Crystal & Space group & System & Functional & Result \\
\hline
Ag3Cu3Sn2 & Pmm2 & +1% biaxial strain in the (001) plane & DFT-PBEsol & longest Ag–X distance (X = first-shell neighbor) 3.041 Å; perpendicular strain ε$_⊥$ along the (001) normal -1.415 % \\
Pd$_2$HgAg & C2/m & (010)-plane biaxial strain: -2% & DFT-PBE & longest Ag–X distance (X = first-shell neighbor) 3.079 Å; perpendicular strain ε$_⊥$ along the (010) normal 3.143 % \\
Ag$_5$NiSn$_2$ & Pmmn & (100)-plane biaxial strain: -0.8% & DFT-PBEsol & longest Ag–X distance (X = first-shell neighbor) 3.053 Å; perpendicular strain ε$_⊥$ along the (100) normal 0.876 % \\
AgCuAl & Imm2 & - & DFT-PBEsol & longest Ag–X distance (X = first-shell neighbor) 3.239 Å \\